DFT results

## NbPdGe in P-6m2, hexagonal
DFT-LDA results
remark: doubtful
average Fermi velocity: 3.104 10⁵ m/s

## Pd2Al in I4/mmm, tetragonal
BLYP results
remark: doubtful
average Fermi velocity: 7.254 10⁵ m/s

## RuCuAl2 in R3m, rhombohedral, lattice fixed to that of AgCuAl2
HSE06 hybrid DFT results
remark: doubtful
average Fermi velocity: 7.602 10⁵ m/s

## InSnSb in P3m1, trigonal, ε_[0001] = -0.75%, uniaxial
DFT-LDA results
remark: doubtful
average Fermi velocity: 8.675 10⁵ m/s

## ordered BaGa0.5Al0.5 in R3m, rhombohedral
r2SCAN-L results
remark: doubtful
average Fermi velocity: 2.361 10⁵ m/s

## Hf2ZnN in R-3m, rhombohedral, ε_biax = -1.2% in the (0001) plane
MS-B86bl results
remark: doubtful
average Fermi velocity: 4.526 10⁵ m/s

## CaLa2Zn in P4/mmm, tetragonal, ε_biax = -1.6% in the (100) plane
MS-PBEl results
remark: doubtful
average Fermi velocity: 2.473 10⁵ m/s

## AgAl3 in Pmmm
WC results
remark: doubtful
average Fermi velocity: 11.52 10⁵ m/s

## GaAg3 in P-6m2, hexagonal, lattice fixed to that of AuAg3
rSCAN results
remark: doubtful
average Fermi velocity: 11.43 10⁵ m/s

## MgY2Rh in P4/mmm, tetragonal
r2SCAN meta-GGA results
remark: doubtful
average Fermi velocity: 3.840 10⁵ m/s

## V2CuSi in P4/mmm, tetragonal
revTPSS results
remark: doubtful
average Fermi velocity: 3.702 10⁵ m/s

## SrPtZn in P-6m2
WC results
remark: doubtful
average Fermi velocity: 6.360 10⁵ m/s